Computed values

[r²SCAN] LiBaAs (P-6m2), Rb substitutional on Ba, 1 out of 8: lattice parameter along the a axis = 4.539 Å, lattice parameter c = 4.609 Å, mean dopant–neighbour distance over the 12 closest atoms = 3.501 Å, relative variation of the volume per atom = 0.812 %
[r²SCAN] B2 IrAl (Pm-3m), Li substitutional on Al, 1 out of 16: lattice parameter along the a axis = 2.985 Å, mean dopant–neighbour distance over the 8 closest atoms = 2.605 Å, relative variation of the volume per atom = -0.871 %
[r²SCAN] Ge7Si9 (Cm), P substitutional on Si (site 7 of 9), doped with 5.56% phosphorus: lattice parameter along the a axis = 12.93 Å, cell parameter along the b axis = 3.931 Å, lattice parameter c = 13.50 Å, mean dopant–neighbour distance over the 4 closest atoms = 2.397 Å, relative variation of the volume per atom = -0.392 %
[r²SCAN] Cd6ZnS2Se5 (R3m): lattice parameter along the a axis = 4.230 Å, lattice parameter c = 72.98 Å
[r²SCAN] wurtzite MgTe (P63mc), Ge substitutional on Te, 1 out of 18: lattice parameter along the a axis = 4.579 Å, lattice parameter c = 7.416 Å, mean dopant–neighbour distance over the 4 closest atoms = 2.738 Å, relative variation of the volume per atom = -0.460 %
[r²SCAN] Zr2InAl (I4/mmm), Si substitutional on Al, 1 out of 8: lattice parameter along the a axis = 4.358 Å, lattice parameter c = 8.638 Å, mean dopant–neighbour distance over the 12 closest atoms = 3.065 Å, relative variation of the volume per atom = -0.501 %
[GGA-PBEsol] FeSn2 (Fmmm), Si substitutional on Sn (site 2 of 2), 1 out of 24: lattice parameter along the a axis = 5.227 Å, cell parameter along the b axis = 9.044 Å, lattice parameter c = 9.082 Å, mean dopant–neighbour distance over the 15 closest atoms = 3.081 Å, relative variation of the volume per atom = -1.376 %
[r²SCAN] Hf5N2 (P-1), Ti substitutional on Hf (site 3 of 3), 1 out of 20: lattice parameter along the a axis = 5.471 Å, cell parameter along the b axis = 6.079 Å, lattice parameter c = 7.608 Å, mean dopant–neighbour distance over the 3 closest atoms = 2.166 Å, relative variation of the volume per atom = -1.007 %
[r²SCAN] Cr3Si-type Mo3Si, Pb substitutional on Si, 1 out of 8: lattice parameter along the a axis = 4.926 Å, mean dopant–neighbour distance over the 12 closest atoms = 2.843 Å, relative variation of the volume per atom = 2.213 %
[r²SCAN] Cs2ZnSi (Cmcm), Ga substitutional on Zn, 1 out of 8: lattice parameter along the a axis = 11.65 Å, cell parameter along the b axis = 8.061 Å, lattice parameter c = 6.432 Å, mean dopant–neighbour distance over the 2 closest atoms = 2.339 Å, relative variation of the volume per atom = -0.915 %
[r²SCAN] Sc4In3N7 (Immm): lattice parameter along the a axis = 3.243 Å, cell parameter along the b axis = 4.574 Å, lattice parameter c = 22.50 Å
[r²SCAN] B3P2As (Pmm2), Be substitutional on B (site 2 of 4), 1 out of 12: lattice parameter along the a axis = 3.284 Å, cell parameter along the b axis = 9.823 Å, lattice parameter c = 4.665 Å, mean dopant–neighbour distance over the 4 closest atoms = 2.083 Å, relative variation of the volume per atom = 1.988 %